DFT results

r2SCAN+rVV10 predicts that a C atom (in C4H10InO3; bonded to 3 H and C; one of 2 alike) of the adsorbed product of the step O-InEt2* + O3 → O-InEt(OOOEt)* (earlier: InEt3 binds at O-H and loses Et as C2H6) on α-cristobalite SiO₂ (101) with silanol number α_OH = 4.9 nm⁻² (single silanols) (adsorbate coverage of 0.61 per nm²) (remark: the product may have lower forms) has a C-H bond distance of 1.09 Å, a r(C-C) of 1.53 Å and a vertical offset Δz from the highest non-H atom of the pre-adsorption surface of 1.8 Å.